DFT results

## amorphous SiO2 with 4.1 OH per nm², reaction O-H* + MoCl5 → O-MoCl4* + HCl at a full inhibitor layer of (dimethylamino)dimethyl(octyl)silane (bound by SiMe2(nOct)(NMe2) + H* → SiC10H23* + C2H7N; 2.8 per nm²), less one molecule per cell,, 1.45 nm² cell, gas at 10 Pa
transition-state theory on optB88-vdW//r2SCAN+rVV10 results
remark: not checked against measurements; one patch of a glass that a learned potential made; the reference layer relaxed to a lower form; the slab has a lower form; with estimated vibrations
log10(r_net / s⁻¹) per site at 250 °C, competing reactions neglected: -0.7
log10(r_net / s⁻¹) per site at 400 °C, competing reactions neglected: -1.1
log10(r_net / s⁻¹) per site at 550 °C, competing reactions neglected: -1.2

## clean Cu(111) surface, reaction Hf(OiPr)4 → Hf(OiPr)3* + OiPr* (Hf(OiPr)4 = tetraisopropoxohafnium) at a full inhibitor layer of acetic acid (bound by AcOH → C2H3O2* + ½ H2; 6.7 per nm²), surface cell area 1.48 nm², p = 10 Pa
transition-state theory on r2SCAN+rVV10 results
remark: not checked against measurements; a higher saddle may lie on the way; a product has no bond to the surface, and might desorb; a surface atom is drawn up, over an unknown barrier; from a constrained structure, not a true saddle; the inhibitors move aside, over an unknown barrier; the product can fall back, so it assumes a further step that takes 1 s; with estimated vibrations
log10(r_net / s⁻¹) per site at 150 °C, competing reactions neglected: -26.1
log10(r_net / s⁻¹) per site at 250 °C, competing reactions neglected: -23.4
log10(r_net / s⁻¹) per site at 350 °C, competing reactions neglected: -22.1